Calculated properties

## AuCu3-type In3Sc [Pm-3m], -3.6% axial strain along [111] at fixed cross-section
PET-OMat-S (machine-learned potential) results
remark: without LO-TO splitting
ω_max(Γ): 199 cm⁻¹

## silver gallium aluminum oxide (Ag2GaAlO4) [P-3m1]
DFT (PBE) results
remark: without LO-TO splitting
ω_max(Γ): 696 cm⁻¹

## indium telluride (InTe), 2D slab
PW91 results
remark: without LO-TO splitting
ω_max(Γ): 196 cm⁻¹

## Mg3Zn [Pm-3m]
PET-OMat-S (machine-learned potential) results
remark: without LO-TO splitting
ω_max(Γ): 278 cm⁻¹